Crystal & Symmetry & System & Theory & Remark & Result \\
\hline
alpha-quartz SiO$_{2}$ & P3$_{2}$21 & C–Ga complex (C$_\text{Si}$–Ga$_\text{Si}$), charge 0, spin 1/2, about C1 symmetry, nucleus: O with 1 Si at 1.66 Å, with the most spin & DD-PBE0 on HSE06 geometries & - & Fermi contact hyperfine coupling a$_{iso}$ of ¹⁷O -48.0 MHz; ¹⁷O axial hyperfine parameter b with A∥ = a + 2b -137 MHz; electric quadrupole interaction constant eQV_zz/h of O-17 -16.2 MHz; ∫(ρ↑ − ρ↓) dV over the atom's Voronoi cell 0.953 electrons \\
monoclinic HfO$_{2}$ & - & Ru on the Hf site, charge 0, spin 1, about C1 symmetry, nucleus: O with 1 Ru at 1.92 Å and 2 Hf at 2.07 to 2.16 Å, 1.92 Å from the atom with the most spin & r2SCAN on HSE06 geometries & in a test radical the isotropic part was over 25% off the all-electron value & Fermi contact hyperfine coupling a$_{iso}$ of ¹⁷O -7.91 MHz; ¹⁷O axial hyperfine parameter b with A∥ = a + 2b -6.29 MHz \\
InGaZnO4 & P2/m & Mg on Zn's site next to interstitial F, Ga and Zn ordered in rows, charge 0, spin 1/2, about C1 symmetry, nucleus: O with 1 Ga at 1.81 Å, 1 Zn at 2.08 Å and 1 Mg at 2.18 Å, with the most spin & DD-PBE0 on HSE06 geometries & a lower, rearranged state exists & Fermi contact hyperfine coupling a$_{iso}$ of ¹⁷O -43.5 MHz; ¹⁷O axial hyperfine parameter b with A∥ = a + 2b -101 MHz; electric quadrupole interaction constant eQV_zz/h of O-17 -9.90 MHz; ∫(ρ↑ − ρ↓) dV over the atom's Voronoi cell 0.632 electrons \\